Calculated properties

PBE0-D3(BJ)/SMD//B3LYP-D4 gives the aqueous cleavage of the Si-O bond of SiF3-OSO2OH (a cluster model of SiO2 in sulfuric acid) by F⁻ (extra explicit H2O: 3, etchant: 1 M, path: second alternative to the lowest found, mechanism: associative) (remark: this method missed its lab check) a ΔG‡ at 25 °C (maximum rise in G from the reactants or any prior minimum) of 27.3 kJ mol⁻¹.

DLPNO-CCSD(T)/CBS//B3LYP-D4 plus ωB97M-V/SMD solvation gives the cleavage of the Si–O bond by aqueous OH⁻ in the Si(OH)F2-OSiH3 cluster model of SiO2 (explicit solvation by 4 further H2O, 1 mol dm⁻³ etchant, by an associative mechanism) (remark: this method missed its lab check) a ΔG‡ at 25 °C (maximum rise in G from the reactants or any prior minimum) of 65.4 kJ mol⁻¹ and a decadic logarithm of the Eyring–Polanyi rate per bond in s⁻¹ at 25 °C with etchant at 1 mol dm⁻³ of 1.3.

ωB97M-V/SMD//B3LYP-D4 gives the aqueous cleavage of the Si-O bond of Si(CH3)2-O in the ring Si(CH3)2O(SiH2O) (a cluster model of a low-k organosilicate) by water (helped by H3PO4) (explicit solvation by 3 further H2O, 1 mol dm⁻³ etchant, by an associative mechanism) (remark: this method missed its lab check) a ΔG‡ at 25 °C (maximum rise in G from the reactants or any prior minimum) of 46.8 kJ mol⁻¹, a decadic logarithm of the Eyring–Polanyi rate per bond in s⁻¹ at 25 °C with etchant at 1 mol dm⁻³ of 4.6 and a log k_2 (Eyring, per bond, k_2 in M⁻¹ s⁻¹, 25 °C, infinite dilution) of 4.6.

LC-ωPBE-D3(BJ)/SMD//B3LYP-D4 predicts that aqueous H2O2 with NH3 oxidizing the Ge-Ge bond of the germanium model cluster Ge(GeH3)2(OH)-GeH3 (3 extra explicit H2O, preassociated etchant at 1 mol/L, multistep oxidation) (remark: this method missed its lab check; ωB97M-V's barriers for Ge and SiGe are far above those from measured etch rates) has a ΔG‡ at 25 °C (maximum rise in G from the reactants or any prior minimum) of 129.0 kJ mol⁻¹ and a log₁₀(k_TST/s⁻¹) per bond (25 °C, [preassociated etchant] = 1 M) of -9.8.

ωB97M-V/SMD//B3LYP-D4 gives the aqueous cleavage of the Si-O bond of Si(OH)F2-OH by F⁻ with NH4⁺ (3 extra explicit H2O, [preassociated etchant] = 1 M, associative alternative to the lowest-energy path found) (remark: this method missed its lab check) a ΔG‡ at 25 °C (maximum rise in G from the reactants or any prior minimum) of 62.5 kJ mol⁻¹.

LC-ωPBE-D3(BJ)/SMD//B3LYP-D4 predicts that aqueous Si-O bond rupture in the Si(OH)3-OSi(NH2)3 cluster model of Si oxynitride with HF and H3O⁺ as co-reactants (3 extra explicit H2O, [preassociated etchant] = 1 M, associative alternative to the lowest-energy path found) (remark: this method missed its lab check) has a ΔG‡ at 25 °C (maximum rise in G from the reactants or any prior minimum) of 34.4 kJ mol⁻¹.

LC-ωPBE-D3(BJ)/SMD//B3LYP-D4 predicts that Si-N bond breaking by H2O (aqueous, Si3N4 cluster model Si(OH)3-NHSiH3) (alternative associative route rather than the lowest found, in neat water with 6 additional explicit waters) (remark: this method missed its lab check; ωB97M-V's Si-N barriers are far below those from measured etch rates) has a ΔG‡ at 25 °C (maximum rise in G from the reactants or any prior minimum) of 69.8 kJ mol⁻¹.

ωB97M-V/SMD//B3LYP-D4 predicts that the HCl-assisted oxidation by H2O2 in water of the Si-Ge bond in a Si(OH)3-GeH3 cluster representing SiGe (3 extra explicit H2O, preassociated etchant at 1 mol/L, multistep oxidation) (remark: this method missed its lab check; ωB97M-V's barriers for Ge and SiGe are far above those from measured etch rates) has a ΔG‡ at 25 °C (maximum rise in G from the reactants or any prior minimum) of 94.3 kJ mol⁻¹ and a log₁₀(k_TST/s⁻¹) per bond (25 °C, [preassociated etchant] = 1 M) of -3.7.

PBE0-D3(BJ)/SMD//B3LYP-D4 predicts that the aqueous cleavage of the Si-O bond of Si(OH)3-OC2H5 (a cluster model of deposited SiO2) by H3PO4 (3 further explicit waters, etchant at 1 mol/L, associative path) (remark: this method missed its lab check) has a ΔG‡ at 25 °C (maximum rise in G from the reactants or any prior minimum) of 56.4 kJ mol⁻¹ and a decadic logarithm of the Eyring–Polanyi rate per bond in s⁻¹ at 25 °C with etchant at 1 mol dm⁻³ of 2.9.

ωB97M-V/C-PCM//B3LYP-D4 predicts that the aqueous cleavage of the Si-Ge bond of Si(GeH3)3-GeH3 (a cluster model of SiGe) by NH2O⁻ (3 further explicit waters, etchant at 1 mol/L, associative path) (remark: this method missed its lab check; ωB97M-V's barriers for Ge and SiGe are far above those from measured etch rates) has a ΔG‡ at 25 °C (maximum rise in G from the reactants or any prior minimum) of 60.6 kJ mol⁻¹ and a decadic logarithm of the Eyring–Polanyi rate per bond in s⁻¹ at 25 °C with etchant at 1 mol dm⁻³ of 2.2.

PBE0-D3(BJ)/SMD//B3LYP-D4 predicts that Ge-Sn bond oxidation in an aqueous medium with H2O2 as the oxidizing agent (GeSn represented by a GeH2(OH)-SnH3 cluster) (1 M etchant, +3 explicit H2O, multi-step oxidation) (remark: this method missed its lab check) has a ΔG‡ at 25 °C (maximum rise in G from the reactants or any prior minimum) of 120.2 kJ mol⁻¹ and a decadic logarithm of the Eyring–Polanyi rate per bond in s⁻¹ at 25 °C with etchant at 1 mol dm⁻³ of -8.3.

PBE0-D3(BJ)/SMD//B3LYP-D4 predicts that F⁻ attack on a MoO2(OH)-OMoO2OH cluster representing MoO3 with Mo–O bond rupture in aqueous medium (microsolvated by 6 extra waters, 1 mol/L etchant, metal binds the entering ligand first) (remark: this method missed its lab check; rough, as its top isn't a saddle; the metal has fewer neighbors than in many solids, so may react far more easily than its film; the metal may hold too few waters; ωB97M-V's barriers on metals are below measured ones; forms with a further bridge, which can be much lower, were left out) has a ΔG‡ at 25 °C (maximum rise in G from the reactants or any prior minimum) of 30.4 kJ mol⁻¹ and a decadic logarithm of the Eyring–Polanyi rate per bond in s⁻¹ at 25 °C with etchant at 1 mol dm⁻³ of 7.5.

ωB97M-V/SMD//B3LYP-D4 predicts that rupture of the Si-O bond of Si(OH)2-O in cyclic Si(OH)2O(SiH2O)3 by H2F3⁻ in water, Si(OH)2O(SiH2O)3 serving as a cluster model of SiO2 (explicit solvation by 3 further H2O, 1 mol dm⁻³ etchant, by an associative mechanism) (remark: this method missed its lab check) has a ΔG‡ at 25 °C (maximum rise in G from the reactants or any prior minimum) of 38.6 kJ mol⁻¹, a decadic logarithm of the Eyring–Polanyi rate per bond in s⁻¹ at 25 °C with etchant at 1 mol dm⁻³ of 6.0 and a log k_2 (Eyring, per bond, k_2 in M⁻¹ s⁻¹, 25 °C, infinite dilution) of 6.0.

PBE0-D3(BJ)/SMD//B3LYP-D4 predicts that the attack of H3PO4(aq) that breaks the Si–N bond of Si(NH2)3-NH2 (a cluster representing silicon nitride) (no further explicit waters, etchant at 1 mol/L, associative path) (remark: this method missed its lab check; ωB97M-V's Si-N barriers are far below those from measured etch rates) has a ΔG‡ at 25 °C (maximum rise in G from the reactants or any prior minimum) of 38.1 kJ mol⁻¹ and a decadic logarithm of the Eyring–Polanyi rate per bond in s⁻¹ at 25 °C with etchant at 1 mol dm⁻³ of 6.1.

r2SCAN-D4/SMD//B3LYP-D4 predicts that H2O2-driven In–As bond oxidation involving H3O⁺ in aqueous medium for a cluster mimicking InAs (In(OH)2(H2O)-AsH2) (3 further explicit waters, etchant at 1 mol/L, its parts already together, a second alternative to the lowest path found, multistep oxidation) (remark: this method missed its lab check; the metal has fewer neighbors than in many solids, so may react far more easily than its film; the metal may hold too few waters; ωB97M-V's barriers on metals are below measured ones) has a ΔG‡ at 25 °C (maximum rise in G from the reactants or any prior minimum) of 69.7 kJ mol⁻¹.

ωB97M-V/C-PCM//B3LYP-D4 predicts that Si–Si bond breaking by F⁻ attack on SiH(SiH3)2-SiH3 in water (cluster model for Si) (2 additional explicit waters, etchant concentration 1 mol/L, direct mechanism with no adduct formation, alternative to the lowest-energy path located) (remark: this method missed its lab check; rough, as a constrained structure stands in for a saddle) has a ΔG‡ at 25 °C (maximum rise in G from the reactants or any prior minimum) of 96.7 kJ mol⁻¹.

r2SCAN-D4/SMD//B3LYP-D4 predicts that Si(SiH3)3-Cl + HF2⁻ (Si-Cl cleavage in water, cluster model of halogen-etched Si) (explicit solvation by 4 further H2O, 1 mol dm⁻³ etchant, by an associative mechanism) (remark: this method missed its lab check; rough, as its top isn't a saddle) has a ΔG‡ at 25 °C (maximum rise in G from the reactants or any prior minimum) of 25.8 kJ mol⁻¹ and a decadic logarithm of the Eyring–Polanyi rate per bond in s⁻¹ at 25 °C with etchant at 1 mol dm⁻³ of 8.3.

PBE0-D3(BJ)/SMD//B3LYP-D4 predicts that the aqueous cleavage of the Si-O bond of Si((CH2)3NH2)(OH)2-OSiH3 (a cluster model of a low-k film or a silane's monolayer) by acid hydrolysis with H3O⁺ (3 further explicit waters, etchant at 1 mol/L, an alternative to the lowest path found, associative path) (remark: this method missed its lab check) has a ΔG‡ at 25 °C (maximum rise in G from the reactants or any prior minimum) of 93.2 kJ mol⁻¹.

LC-ωPBE-D3(BJ)/SMD//B3LYP-D4 gives the aqueous cleavage of the Ge-Si bond of Ge(SiH3)3-SiH3 (a cluster model of SiGe) by NH2O⁻ (3 further explicit waters, etchant at 1 mol/L, direct path with no adduct) (remark: this method missed its lab check; rough, as its top isn't a saddle; ωB97M-V's barriers for Ge and SiGe are far above those from measured etch rates) a ΔG‡ at 25 °C (maximum rise in G from the reactants or any prior minimum) of 161.4 kJ mol⁻¹ and a decadic logarithm of the Eyring–Polanyi rate per bond in s⁻¹ at 25 °C with etchant at 1 mol dm⁻³ of -15.5.

LC-ωPBE-D3(BJ)/SMD//B3LYP-D4 predicts that acid hydrolysis of the Si–O bond in the SiO2 cluster model Si(OSiH3)F2-OSiH3 by aqueous H3O⁺ (1 M etchant, 2 more waters treated explicitly, associative channel, distinct from the lowest-lying path found) (remark: this method missed its lab check; probably too high, as the hydronium must stay beside the bond) has a ΔG‡ at 25 °C (maximum rise in G from the reactants or any prior minimum) of 83.2 kJ mol⁻¹.

PBE0-D3(BJ)/SMD//B3LYP-D4 gives the aqueous-phase scission of the Si-O linkage by HF in the Si(CH3)(OH)2-OSiH3 cluster representing a low-κ SiCOH dielectric (+1 explicit H2O, [etchant] = 1 M, associative route) (remark: this method missed its lab check) a ΔG‡ at 25 °C (maximum rise in G from the reactants or any prior minimum) of 88.9 kJ mol⁻¹ and a decadic logarithm of the Eyring–Polanyi rate per bond in s⁻¹ at 25 °C with etchant at 1 mol dm⁻³ of -2.8.

PBE0-D3(BJ)/SMD//B3LYP-D4 gives Ge-Ge bond cleavage by F⁻ in the germanium cluster model GeH2(GeH3)-GeH3 in water (explicit solvation by 2 extra waters, 1 molar etchant, direct channel, not via an adduct) (remark: this method missed its lab check; ωB97M-V's barriers for Ge and SiGe are far above those from measured etch rates) a ΔG‡ at 25 °C (maximum rise in G from the reactants or any prior minimum) of 146.1 kJ mol⁻¹ and a decadic logarithm of the Eyring–Polanyi rate per bond in s⁻¹ at 25 °C with etchant at 1 mol dm⁻³ of -12.8.

r2SCAN-D4/SMD//B3LYP-D4 predicts that the aqueous cleavage of the Si-O bond of Si(OSiH3)2F-OSiH3 (a cluster model of SiO2) by water (helped by acetic acid) (3 further explicit waters, etchant at 1 mol/L, an alternative to the lowest path found, associative path) (remark: this method missed its lab check) has a ΔG‡ at 25 °C (maximum rise in G from the reactants or any prior minimum) of 54.4 kJ mol⁻¹.

r2SCAN-D4/SMD//B3LYP-D4 predicts that the aqueous cleavage of the Si-O bond of Si(OH)2F-OSi(OH)3 (a cluster model of SiO2) by HF (4 further explicit waters, etchant at 1 mol/L, an alternative to the lowest path found, associative path) (remark: this method missed its lab check) has a ΔG‡ at 25 °C (maximum rise in G from the reactants or any prior minimum) of 32.5 kJ mol⁻¹.